compound	case	theory	TS bond length of the new I-H bond [Å]	TS bond length of the scissile Ge-H bond [Å]	TS bond length of the scissile Ge-I bond [Å]
otherwise chlorine-terminated Si(001)-2×1 surface	reaction I* + H* → HI(g) (recombinative desorption) at the two atoms of one dimer (Ge-I and Ge-H), simulation box cross-sectional area: 2.36 nm2	r²SCAN+rVV10	1.67	2.60	2.82